Calculated properties

compound & method & remark & result \\
\hline
amorphous Se-Ge-Sb (37 at.% Ge and 19 at.% Sb, balance Se) & r2SCAN+rVV10 & a learned potential made the glass; this method failed its lab check; its conductivities tend to be low & thermal conductivity (Allen-Feldman, 100 K) 0.158 W/mK; thermal conductivity (Allen-Feldman, 150 K) 0.168 W/mK; thermal conductivity (Allen-Feldman, 200 K) 0.172 W/mK; thermal conductivity (Allen-Feldman, 250 K) 0.174 W/mK; thermal conductivity (Allen-Feldman, 400 K) 0.176 W/mK; thermal conductivity (Allen-Feldman, 500 K) 0.177 W/mK \\
amorphous titanium hafnium niobium silicon oxide (Ti$_{0.64}$Hf$_{0.14}$Nb$_{0.13}$Si$_{0.09}$O$_{2.065}$) & r2SCAN+rVV10 & a learned potential made the glass; this method failed its lab check; its conductivities tend to be low & thermal conductivity (Allen-Feldman, 100 K) 0.444 W/mK; thermal conductivity (Allen-Feldman, 150 K) 0.649 W/mK; thermal conductivity (Allen-Feldman, 200 K) 0.801 W/mK; thermal conductivity (Allen-Feldman, 250 K) 0.912 W/mK; thermal conductivity (Allen-Feldman, 400 K) 1.10 W/mK; thermal conductivity (Allen-Feldman, 500 K) 1.16 W/mK \\
amorphous titanium niobium tantalum oxide (Ti$_{0.63}$Nb$_{0.3}$Ta$_{0.07}$O$_{2.185}$) & r2SCAN+rVV10 & a learned potential made the glass; this method failed its lab check; its conductivities tend to be low & thermal conductivity (Allen-Feldman, 600 K) 1.24 W/mK \\
amorphous Ta63La37 oxide & r2SCAN+rVV10 & a learned potential made the glass; this method failed its lab check; its conductivities tend to be low & thermal conductivity (Allen-Feldman, 100 K) 0.363 W/mK; thermal conductivity (Allen-Feldman, 150 K) 0.482 W/mK; thermal conductivity (Allen-Feldman, 200 K) 0.567 W/mK; thermal conductivity (Allen-Feldman, 250 K) 0.628 W/mK; thermal conductivity (Allen-Feldman, 400 K) 0.726 W/mK; thermal conductivity (Allen-Feldman, 500 K) 0.757 W/mK \\
amorphous titanium niobium bismuth oxide (Ti$_{0.54}$Nb$_{0.26}$Bi$_{0.2}$O$_{2.03}$) & r2SCAN+rVV10 & a learned potential made the glass; this method failed its lab check; its conductivities tend to be low & thermal conductivity (Allen-Feldman, 100 K) 0.397 W/mK; thermal conductivity (Allen-Feldman, 150 K) 0.573 W/mK; thermal conductivity (Allen-Feldman, 200 K) 0.702 W/mK; thermal conductivity (Allen-Feldman, 250 K) 0.796 W/mK; thermal conductivity (Allen-Feldman, 400 K) 0.951 W/mK; thermal conductivity (Allen-Feldman, 500 K) 1.00 W/mK \\
amorphous Se-Te-Ga (14 at.% Te and 12 at.% Ga, balance Se) & r2SCAN+rVV10 & a learned potential made the glass; this method failed its lab check; its conductivities tend to be low & thermal conductivity (Allen-Feldman, 100 K) 0.135 W/mK; thermal conductivity (Allen-Feldman, 150 K) 0.141 W/mK; thermal conductivity (Allen-Feldman, 200 K) 0.144 W/mK; thermal conductivity (Allen-Feldman, 250 K) 0.145 W/mK; thermal conductivity (Allen-Feldman, 400 K) 0.146 W/mK; thermal conductivity (Allen-Feldman, 500 K) 0.147 W/mK \\
amorphous Te-As-Sb-Se (24 at.% As, 24 at.% Sb and 23 at.% Se, balance Te) & r2SCAN+rVV10 & a learned potential made the glass; this method failed its lab check; its conductivities tend to be low & thermal conductivity (Allen-Feldman, 600 K) 0.149 W/mK \\
amorphous Hf18Ti7Te75 oxide & r2SCAN+rVV10 & a learned potential made the glass; this method failed its lab check; its conductivities tend to be low & thermal conductivity (Allen-Feldman, 600 K) 0.611 W/mK \\
amorphous S-Te-Ge (47 at.% Te and 5 at.% Ge, balance S) & r2SCAN+rVV10 & a learned potential made the glass; this method failed its lab check; its conductivities tend to be low & thermal conductivity (Allen-Feldman, 600 K) 0.151 W/mK \\
amorphous aluminum hafnium yttrium oxide (Al$_{0.5}$Hf$_{0.33}$Y$_{0.17}$O$_{1.665}$) & r2SCAN+rVV10 & a learned potential made the glass; this method failed its lab check; its conductivities tend to be low & thermal conductivity (Allen-Feldman, 600 K) 1.09 W/mK \\
amorphous ITZO (In:Sn:Zn = 37:34:29) & r2SCAN+rVV10 & a learned potential made the glass; this method failed its lab check; its conductivities tend to be low & thermal conductivity (Allen-Feldman, 600 K) 0.897 W/mK \\
amorphous Si54Al28Ge18 oxide & r2SCAN+rVV10 & a learned potential made the glass; this method failed its lab check; its conductivities tend to be low & thermal conductivity (Allen-Feldman, 100 K) 0.433 W/mK; thermal conductivity (Allen-Feldman, 150 K) 0.591 W/mK; thermal conductivity (Allen-Feldman, 200 K) 0.699 W/mK; thermal conductivity (Allen-Feldman, 250 K) 0.775 W/mK; thermal conductivity (Allen-Feldman, 400 K) 0.910 W/mK; thermal conductivity (Allen-Feldman, 500 K) 0.959 W/mK \\
amorphous Ge40Ga25Se35 & r2SCAN+rVV10 & a learned potential made the glass; this method failed its lab check; its conductivities tend to be low & thermal conductivity (Allen-Feldman, 100 K) 0.246 W/mK; thermal conductivity (Allen-Feldman, 150 K) 0.273 W/mK; thermal conductivity (Allen-Feldman, 200 K) 0.284 W/mK; thermal conductivity (Allen-Feldman, 250 K) 0.290 W/mK; thermal conductivity (Allen-Feldman, 400 K) 0.297 W/mK; thermal conductivity (Allen-Feldman, 500 K) 0.299 W/mK \\
amorphous ZTO (Sn:Zn = 79:21) & r2SCAN+rVV10 & a learned potential made the glass; this method failed its lab check; its conductivities tend to be low & thermal conductivity (Allen-Feldman, 100 K) 0.432 W/mK; thermal conductivity (Allen-Feldman, 150 K) 0.575 W/mK; thermal conductivity (Allen-Feldman, 200 K) 0.675 W/mK; thermal conductivity (Allen-Feldman, 250 K) 0.745 W/mK; thermal conductivity (Allen-Feldman, 400 K) 0.855 W/mK; thermal conductivity (Allen-Feldman, 500 K) 0.888 W/mK \\
amorphous ITZO (In:Zn:Sn = 78:13:9) & r2SCAN+rVV10 & a learned potential made the glass; this method failed its lab check; its conductivities tend to be low & thermal conductivity (Allen-Feldman, 100 K) 0.459 W/mK; thermal conductivity (Allen-Feldman, 150 K) 0.604 W/mK; thermal conductivity (Allen-Feldman, 200 K) 0.704 W/mK; thermal conductivity (Allen-Feldman, 250 K) 0.772 W/mK; thermal conductivity (Allen-Feldman, 400 K) 0.872 W/mK; thermal conductivity (Allen-Feldman, 500 K) 0.901 W/mK \\
amorphous Ge40S32Se28 & r2SCAN+rVV10 & a learned potential made the glass; this method failed its lab check; its conductivities tend to be low & thermal conductivity (Allen-Feldman, 100 K) 0.170 W/mK; thermal conductivity (Allen-Feldman, 150 K) 0.186 W/mK; thermal conductivity (Allen-Feldman, 200 K) 0.194 W/mK; thermal conductivity (Allen-Feldman, 250 K) 0.198 W/mK; thermal conductivity (Allen-Feldman, 400 K) 0.203 W/mK; thermal conductivity (Allen-Feldman, 500 K) 0.204 W/mK \\